First-principles data

* w-AlN, substitutional antimony impurity at the nitrogen site (SbN), charge -1, spin 1/2, about Cs symmetry, nucleus: Al with 4 N at 1.86 to 1.93 Å and 1 Al at 2.63 Å, 2.63 Å from the atom with the most spin, mean of 2 alike: r2SCAN on HSE06 geometries quadrupole coupling constant CQ(²⁷Al) 3.10 MHz, local spin population from Voronoi analysis 0.102 electrons